bare (0001) face of ruthenium, reaction HfCl4 → HfCl3* + Cl* at a full inhibitor layer of CF3COOH (bound by CF3COOH → C2O2F3* + ½ H2; 6.3 per nm²), 1.57 nm² cell, gas at 10 Pa
functional: transition-state theory on rev-vdW-DF2//r2SCAN+rVV10
remark: not checked against measurements; the inhibitors move aside, over an unknown barrier; with estimated vibrations
base-10 logarithm of the per-site net rate in s⁻¹ at 150 °C, assuming no competing reactions: -29.1
base-10 logarithm of the per-site net rate in s⁻¹ at 250 °C, assuming no competing reactions: -23.6
base-10 logarithm of the per-site net rate in s⁻¹ at 350 °C, assuming no competing reactions: -19.9